Crystal & Space group & Case & Theory & Remark & Result & experiment \\
\hline
AgIr$_3$Sc$_4$ & R$\bar{3}$m, No. 166 & (11$\bar{2}$0) slab, slab thickness = 4.6 Å & r2SCAN & - & avg. NN distance r$_{NN}$ 2.643 Å; separation of the film's two opposite outermost atomic planes 2.404 Å; min. internuclear distance 2.589 Å & - \\
CoFeLaB$_2$ & I$\bar{4}$m2, No. 119 & - & PBEsol & - & frequency of the lowest Γ-point optical mode (negative values denote imaginary frequencies) 121.0 cm⁻¹ & - \\
Sn$_2$Ir$_2$Mg & P$\bar{3}$m1, No. 164 & (10$\bar{1}$0) slab, slab thickness = 11.6 Å & r2SCAN & - & workfunction 4.64 eV & - \\
OsCs$_2$Cl$_6$ & Fm$\bar{3}$m, No. 225 & - & r2SCAN & - & a-axis length 10.28 Å & a = 10.21 Å \\
Mo$_2$WSe$_4$Te$_2$ & - & Bi$_{\mathrm{Se}}$ (site 2 of 4) in a sheet, 1 out of 12 & PBEsol & doubtful & electron affinity 5.09 eV & - \\
HfZr2Se3Te3 & Cm & - & r2SCAN+D3(BJ) & - & a-axis length 14.63 Å; b 3.864 Å; cell parameter along the c axis 9.526 Å; ρ 6.356 g/cc; avg. NN distance r$_{NN}$ 2.742 Å; ∠(a, c) of the conventional cell 107.9 deg & - \\
SnAl$_6$In$_2$Sb$_7$ & C2, No. 5 & pair in the close arrangement & r2SCAN+SOC & doubtful: it includes the strain energy of another functional's geometry & pairwise interaction energy ΔE$_{int}$ (positive = repulsive) 0.052 eV & - \\
ZnCu$_6$Pt & P4/mmm, No. 123 & - & HISS & - & density of states within about 0.4 eV of the Fermi energy 0.211 states/eV per atom & - \\
ZnTe & P6422 & Rh substituting for Zn, 1 in 12 & r2SCAN & - & total magnetic moment per cell 1 μB; maximum site-projected spin moment 0.665 μB & - \\
Ga$_2$AlMn$_6$B$_6$ & C2/m, No. 12 & - & SevenNet-l3i5 (machine-learned potential) & - & Voigt–Reuss–Hill shear modulus 88.38 GPa; Hill-averaged Young's modulus 236.3 GPa; maximum zone-centre phonon frequency ω$_{max}$ of the modelled cell 817.2 cm⁻¹; E$_{mix}$ (ref. Mn$_2$AlB$_2$ and Mn$_2$GaB$_2$, both Cmmm) 1.498 meV/atom; Hill-averaged Poisson ratio 0.337; polycrystalline longitudinal elastic wave velocity v$_l$ 7.311 km s⁻¹ & - \\
Ba3Ga3Si2NbO14 & P321 & Sb substituting for Si, 1 in 4 & HSE06 & - & computed largest eigenvalue gap in the neighborhood of the Fermi level 3.061 eV; computed HOMO-LUMO energy gap ΔE$_{HL}$ 1.471 eV; total magnetic moment per cell 1 μB; maximum site-projected spin moment 0.267 μB & - \\
Al$_3$CuY$_3$ & P$\bar{1}$, No. 2 & neutral V$_{\mathrm{Al}}$ (next to 2 Al), 28 atoms per supercell, pure elements as reference & PBEsol & - & formation enthalpy 1.85 eV & - \\
BaIr2B2 & I4/mmm & neutral Ba vacancy, 25-atom cell, from the pure elements & TM & doubtful: it includes the strain energy of another functional's geometry & formation enthalpy 3.46 eV & - \\
FeNiAs & P31m & neutral As vacancy (next to 6 Fe and 3 Ni), 27-atom cell & r2SCAN & not the ground state & mean outward relaxation of the nearest neighbours around the defect -0.302 Å; max. displacement of host atoms 0.453 Å & - \\
A15 PtNb$_3$ & - & - & PBEsol+DMFT & - & largest paramagnetic-state d-shell local moment at long times 0.135 μB; largest instantaneous d-shell magnetic moment 1.737 μB; quasiparticle mass enhancement factor m*/m$_b$ 1.126 & - \\
ZrPt$_3$TeSe$_7$ & P3m1, No. 156 & neutral Te$_{\mathrm{Se}}$ (site 6 of 7), 36 atoms per supercell, pure elements as reference & PET-MAD-S 1.6 (machine-learned potential) & doubtful: it includes the strain energy of another functional's geometry & formation enthalpy 0.84 eV & - \\
Pt$_4$HfS$_2$Se$_8$ & - & freestanding sheet & TASK & doubtful & electron affinity 4.32 eV & - \\
PdNa$_2$H$_4$ & I4/mmm, No. 139 & neutral V$_{\mathrm{Na}}$, 28-atom supercell & LDA & - & total magnetic moment per cell 0.998 μB; maximum site-projected spin moment 0.130 μB & - \\
Al$_{10}$MoW & P312, No. 149 & neutral W$_{\mathrm{Al}}$ (site 2 of 5), 36-atom supercell & PBEsol & - & density of states within about 0.4 eV of the Fermi energy 0.303 states/eV per atom & - \\
SnInAu & F$\bar{4}$3m, No. 216 & (110) slab, slab thickness = 9.3 Å & HSEsol+SOC & - & computed energy band gap 0.00 eV & - \\
Rh$_2$MnTi$_3$ & P4/mmm, No. 123 & Zr$_{\mathrm{Ti}}$ (14-fold site), 1 out of 12 & r2SCAN+SOC & - & density of states within about 0.4 eV of the Fermi energy 0.692 states/eV per atom & - \\
AlGa$_2$Au$_3$ & - & thin film exposing the (001) face, thickness ≈ 10 Å, indexed as {001} in the underlying tetragonal cell, Pt substituted for the outermost Au & PBEsol & - & density of states within about 0.2 eV of the Fermi energy 0.342 states/eV per atom & - \\
BaPtZn & P-6m2 & (11-20) surface, 8.8 Å film & HSE06 & doubtful: it includes the strain energy of another functional's geometry & surface energy γ 0.65 J/m² & - \\
InNi$_4$Ca$_2$Sb$_3$ & P$\bar{4}$m2, No. 115 & neutral V$_{\mathrm{Ca}}$, 30 atoms per supercell, pure elements as reference & LDA & doubtful: it includes the strain energy of another functional's geometry & formation enthalpy 3.88 eV & - \\
Ti$_2$ZrHfSi$_8$ & Pm, No. 6 & neutral V$_{\mathrm{Ti}}$ (site 2 of 2), 24-atom supercell & optB88-vdW & - & density of states within about 0.4 eV of the Fermi energy 0.302 states/eV per atom & - \\
In$_2$Ni & Fddd, No. 70 & (010) slab, slab thickness = 11.7 Å & r2SCAN & - & surface energy γ 0.79 J/m² & - \\
Cu$_2$YMg$_2$Ge$_2$ & R$\bar{3}$m, No. 166 & - & HSE06 & - & computed energy band gap 0.00 eV & - \\
CdZn₂STeSe & Cm & - & HSE06 & - & ρ 5.176 g/cc; avg. NN distance r$_{NN}$ 2.474 Å; a-axis length 21.66 Å; b 4.183 Å; cell parameter along the c axis 7.237 Å; ∠(a, c) of the conventional cell 109.5 deg & - \\
MnPd9Ag2 & P4/mmm & Co substituting for Pd (site 1 of 4), 1 in 18 & r2SCAN & - & density of states within about 0.4 eV of the Fermi energy 0.736 states/eV per atom; DOS spin polarization near E$_F$ -9.13 %; total magnetic moment per cell 13.42 μB; maximum site-projected spin moment 4.170 μB & - \\
Al$_3$Pt$_5$ & Pbam, No. 55 & - & r2SCAN+rVV10 & - & density of states within about 0.4 eV of the Fermi energy 0.274 states/eV per atom & - \\
TiSb$_4$ & Cmmm, No. 65 & - & PBEsol & - & computed energy band gap 0.00 eV & - \\
CrHfP & P$\bar{6}$2m, No. 189 & - & PBEsol+DMFT & - & largest paramagnetic-state d-shell local moment at long times 0.347 μB; largest instantaneous d-shell magnetic moment 1.927 μB; quasiparticle mass enhancement factor m*/m$_b$ 1.329 & - \\